- ZrAl2Si (Cmcm): r2SCAN meta-GGA DOS at the Fermi level 0.27 per eV per atom
- cubic PPd₁₂Y₄ (Im-3m): r2SCAN meta-GGA DOS at the Fermi level 0.20 per eV per atom
- monoclinic Ag₆GaZn₂ (C2/c): r2SCAN meta-GGA DOS at the Fermi level 0.26 per eV per atom
- cubic CuPd₆Sc (Fm-3m): r2SCAN meta-GGA DOS at the Fermi level 0.81 per eV per atom
- monoclinic BaCs₂F₇Na₂ (C2/m): r2SCAN meta-GGA DOS at the Fermi level 0.45 per eV per atom
- NpMn2 (Fd-3m): r2SCAN meta-GGA DOS at the Fermi level 1.01 per eV per atom
- rhombohedral S₈YbZr₄ (R-3m): r2SCAN meta-GGA DOS at the Fermi level 0.39 per eV per atom
- Ba3Pd4Au4 (I-43m): r2SCAN meta-GGA DOS at the Fermi level 0.15 per eV per atom
- Cu2AgAu6 (C2/m): r2SCAN meta-GGA DOS at the Fermi level 0.27 per eV per atom
- Ba2AuZn3Sn4 (P-4m2): r2SCAN meta-GGA DOS at the Fermi level 0.28 per eV per atom
- LaMg2Au2Ge2 (R-3m): r2SCAN meta-GGA DOS at the Fermi level 0.22 per eV per atom
- trigonal Cu₂Ga₂ScY (P-3m1): r2SCAN meta-GGA DOS at the Fermi level 0.35 per eV per atom